First-principles data

CaO3Pd in P2_1/m, monoclinic by HSE06 hybrid DFT -> calculated band-gap energy 1.77 eV
Na2Te3Th in C2/m, monoclinic by HSE06 hybrid DFT -> calculated band-gap energy 2.28 eV
Hf3Co2Rh in Cmmm by r2SCAN meta-GGA -> calculated band-gap energy 0.00 eV
Cs3F6Tl in I4/mmm, tetragonal by HSE06 hybrid DFT -> calculated band-gap energy 5.12 eV
C16H14N2O3 in P-1, triclinic by HSE06 hybrid DFT -> calculated band-gap energy 3.64 eV
RhSi2 in Cmce, orthorhombic by r2SCAN meta-GGA -> calculated band-gap energy 0.00 eV
Cs2BaPu3O12 in P-1 by r2SCAN meta-GGA -> calculated band-gap energy 1.05 eV
InO6PuRh in P-31c, trigonal by HSE06 hybrid DFT -> calculated band-gap energy 1.80 eV
I6In5Tl in C2/m, monoclinic by r²SCAN+rVV10 -> calculated band-gap energy 1.33 eV
BrCl2HK4 in P2/m, monoclinic by HSE06 hybrid DFT -> calculated band-gap energy 4.91 eV
GeS2Se3Y6 in C2/m, monoclinic by HSE06 hybrid DFT -> calculated band-gap energy 0.00 eV
C12H9Br2O4P in Pc, monoclinic by HSE06 hybrid DFT -> calculated band-gap energy 4.99 eV